Task: estimate the HSE06 result for Sr2ZnF6 [I4/mmm].
Answer: E_f -3.46 eV/atom

Task: estimate the r2SCAN result for WSnPt2S8 [C2/m].
Answer: E_f -0.42 eV/atom